Crystal & Space group & Functional & Computed direct gap E$_{g}$,dir [eV] \\
\hline
SnSSe & No. 186 & DFT (LDA) & 0.768 \\